First-principles data

We ran PET-OMat-S (machine-learned potential) on AlNb2Mo (P4/mmm) and found that its volume is 17.0 Å³/atom. We ran PBEsol on CoPtPd2Si5 (P3m1) (-3% uniaxial strain along [0001]) and found that its volume is 15.0 Å³/atom. When Xe (P6_3/mmc) is calculated with PET-OMat-S+D3(BJ) (machine-learned potential), the volume is 63.1 Å³/atom. When cubic SrTaO3 is calculated with MACE-MPA-0 (machine-learned potential), the volume is 13.4 Å³/atom.